{"compound": "MgCo4Ga3", "space_group": "R-3m", "system": "(11-20) surface, 4.0 Å film", "method": "HISS", "calculated band gap [eV]": 0.0}
{"compound": "Sc2Ti2CBi2", "space_group": "I4/mmm", "system": "(001) surface, 22.3 Å film", "method": "DFT-r2SCAN", "work function [eV]": 3.1}
{"compound": "Ca₂GaAl", "space_group": "Cmcm", "system": "Zn_Al center, on 1 of 8 sublattice sites", "method": "rev-vdW-DF2", "remark": "doubtful: it includes the strain energy of another functional's geometry", "substitution energy [eV]": 0.1}
{"compound": "InAl₅", "space_group": "P4/mmm", "system": "neutral In_Al center (site 2 of 3), 54-atom supercell", "method": "DFT-r2SCAN", "remark": "doubtful", "density of states within about 0.4 eV of the Fermi level [states/eV per atom]": 0.366}
{"compound": "Sc₂HfIn", "space_group": "P4/mmm", "system": "Zr_Sc center, on 1 of 16 sublattice sites", "method": "GAM", "density of states within about 0.4 eV of the Fermi level [states/eV per atom]": 0.991}
{"compound": "VNbCSn", "space_group": "P6̄m2", "system": "neutral Va_Nb center, 32-atom supercell", "method": "DFT-PBEsol", "density of states within about 0.4 eV of the Fermi level [states/eV per atom]": 0.668}
{"compound": "calcium nitride fluoride", "space_group": "Fd3̄m", "system": "(001) surface, 4.9 Å slab", "method": "PBEsol+D3(BJ)", "ionization energy [eV]": 2.2}
{"compound": "YCuO₃", "space_group": "Pbcm", "system": "(010) surface, 6.1 Å slab", "method": "DFT-PBEsol", "surface energy [J/m2]": 1.1}
{"compound": "HfZrCoSi₂", "space_group": "C2/m", "method": "DFT-PBEsol", "elastic Debye temperature [K]": 470.1}
{"compound": "La₂Sc₂Ge₂N", "space_group": "I4/mmm", "system": "(100) surface, 8.7 Å slab", "method": "PET-OMat-S (machine-learned potential)", "surface energy [J/m2]": 1.1}
{"compound": "Rh₈Al₇Sb", "space_group": "Fd3̄m", "system": "far configuration", "method": "DFT-HSE06", "density of states within about 0.4 eV of the Fermi level [states/eV per atom]": 0.444}
{"compound": "Co2AuCuSn4", "space_group": "P-3m1", "system": "(10-10) surface, 7.0 Å film", "method": "DFT-HSE06", "remark": "doubtful: it includes the strain energy of another functional's geometry", "surface energy [J/m2]": 1.0}